## TmVO4 (space group I41/amd), (100) surface, 7.1 Å film
DFT (PBEsol) results
electron work function: 6.74 eV

## Ca3RhGa3Ge2 (space group P-62m), (10-10) surface, 17.8 Å film
DFT (PBEsol) results
electron work function: 3.02 eV

## Pt₃NiAl₅ (space group No. 156), Pb replacing Al (site 4 of 5), on 1 of 20 sublattice sites
DFT (PBEsol) results
lattice constant a: 4.176 Å
unit cell dimension c: 10.07 Å
average distance from the dopant site to its 10 nearest neighbors: 2.859 Å
relative variation of the volume per atom: 1.751 %

## PtSnV₂Se₈ (space group No. 12)
PBEsol+DMFT results
largest screened d-shell local moment in the paramagnetic phase: 1.285 Bohr magnetons
largest equal-time local magnetic moment of any d shell: 2.107 Bohr magnetons
m*/m_band: 2.210

## MnFeAlB₂ (space group No. 12)
PBEsol+DMFT results
calculated electronic band gap: 0.00 eV

## ScRhCuSi₂ (space group No. 119), (100) facet, thickness t = 5.7 Å
HSE06 hybrid DFT results
electron work function: 4.41 eV

## Pb₂Sn₂S₃Se (space group No. 166)
LAK results
remark: doubtful: it includes the strain energy of another functional's geometry
formation energy: -0.55 eV atom⁻¹

## Al2PAs (space group R-3m), (11-20) surface, 3.6 Å film
HSE06 hybrid DFT results
electron affinity (EA): 4.20 eV

## Ti₃Ni₂ (space group No. 123), (110) facet, thickness t = 8.4 Å
DFT (PBEsol) results
electron work function: 3.94 eV

## La₄Pd₃PtSi₄ (space group No. 5)
r2SCAN meta-GGA results
density: 7.319 g cm⁻³
mean nearest-neighbour distance: 2.699 Å
lattice constant a: 6.046 Å
cell parameter along the b axis: 14.68 Å
unit cell dimension c: 6.044 Å
β angle of the conventional unit cell: 90.45 °

## La4Ti3O12 (space group R-3)
HSE06 hybrid DFT results
lattice constant a: 5.545 Å
unit cell dimension c: 26.16 Å
density: 6.373 g cm⁻³
mean nearest-neighbour distance: 2.012 Å
mean nearest-neighbour (NN) distance of titanium for a coordination number of 6: 1.968 Å
observed: a = 5.551, c = 26.178 Å (12R)

## CoZnSb (space group F-43m), neutral Co vacancy, 24-atom cell, from the pure elements
r2SCAN meta-GGA results
E_f: -0.14 eV

## TaNbMo₂ (space group No. 47), neutral Ta-on-Mo antisite defect (next to 4 Mo and 4 Ta), 32-atom cell, chemical potentials of the pure elements
vdW-DF2 results
remark: doubtful: it includes the strain energy of another functional's geometry
E_f: 0.34 eV

## CdZn₄S₂Te₃ (space group No. 160), (11-20) facet, thickness t = 6.2 Å
HISS+SOC results
calculated electronic band gap: 2.88 eV

## NbMo4Pt2Cu (space group P-4m2), neutral Nb-on-Pt antisite, 32-atom cell
r2SCAN+SOC results
mean density of states in a window of roughly ±0.4 eV centred on EF: 0.714 states/eV per atom

## β-hafnium molybdate (space group No. 15), P replacing O (3-fold site), on 1 of 32 sublattice sites
DFT (PBEsol) results
remark: doubtful
calculated widest band gap in the vicinity of the Fermi level: 0.611 eV

## VCrMnGe (space group F-43m), (110) surface, 4.1 Å film
r2SCAN meta-GGA results
remark: doubtful
net spin moment: 0.97 μB per atom

## SiSb2Te4 (space group R-3m), sheet, 1 layer
rev-vdW-DF2 results
direction-averaged hole mass mh (harmonic mean): 0.362 m_0

## Pd₅NiGeSi₂ (space group No. 38)
r2SCAN+rVV10 results
mean density of states in a window of roughly ±0.2 eV centred on EF: 0.205 states/eV per atom

## Pd2CuSn (space group Pmmm), neutral Cu vacancy (next to 8 Pd and 4 Sn), 32-atom cell
HSE06 hybrid DFT results
mean density of states in a window of roughly ±0.4 eV centred on EF: 0.358 states/eV per atom

## CsVSSe₂ (space group No. 2), (010) facet, thickness t = 19.7 Å
HSE06 hybrid DFT results
remark: doubtful: the cell may not be fully relaxed
calculated electronic band gap: 1.53 eV

## alpha-tungsten diphosphide, Sn replacing W, on 1 of 12 sublattice sites
r2SCAN+SOC results
mean density of states in a window of roughly ±0.4 eV centred on EF: 0.330 states/eV per atom

## CsBiNb2O7 (space group Pmc21), neutral Nb vacancy, 44-atom cell, from the pure elements
HSE06 hybrid DFT results
remark: doubtful: the cell isn't fully relaxed
E_f: 12.85 eV

## PtPd₃ (space group No. 187), Cu replacing Pt, on 1 of 9 sublattice sites
SevenNet-l3i5 (machine-learned potential) results
substitution energy E_sub: -0.26 eV